Simulation summary

Crystal	System	Functional	Remark	Smallest bonded Zn–O distance [Å]	Longest Zn-O bond distance [Å]	Length of the Zn-Cl bond to the adsorbed species [Å]
a-InGaZnO4 with OH coverage of 6.9 nm⁻²	surface Zn atom (bonded to 3 O, and to Cl of the adsorbate; 3.4 Å below the adsorbate-free surface's top heavy atom) beside intact adsorbed BCl3, coverage 0.86 per nm²	r²SCAN+rVV10	one small patch, and a learned potential made the glass; the surface is metastable, as it has a lower form; a bond of the surface opens	1.86	2.03	2.42